Calculated properties

compound; symmetry; case; functional; ionization potential (IP) [eV]
(10-10)-oriented Ge3TeSe2 surface; P3m1, trigonal; top layer a half layer of GeTe, then GeSe, from the bulk band edges; r2SCAN+rVV10; 4.7
Ga2Ge2O7; C2/m; (110) surface, ending in 2 O over Ga, from the bulk band edges; DFT-HSE06; 9.4
(100)-oriented RbF·H2O surface; Pnma, orthorhombic; top layer O, then 2 H, from the bulk band edges; DFT-r2SCAN; 8.1
(11-1)-oriented ordered ZnGeAs0.5P1.5 surface; C2, monoclinic; top layer ZnGeAsP, then ZnGeP2, from the bulk band edges; DFT-r2SCAN; 5.4
(111)-oriented α-ruthenium tetraphosphide surface; -; top layer P, then 2 P, P and 2 Ru, from the bulk band edges; DFT-HSE06; 5.5
(101)-oriented ordered Ge0.75Si0.25 surface; P-4m2, tetragonal; top layer GeSi, then 2 Ge, from the bulk band edges; DFT-HSE06; 5.1
1T-HfSe2; P-3m1; (0001) surface, ending in Se over Hf, from the bulk band edges; DFT-HSE06; 6.1
(001)-oriented copper(II) hexafluoroantimonate surface; P-1, triclinic; top layer F, then F and SbF, from the bulk band edges; r2SCAN+rVV10; 9.4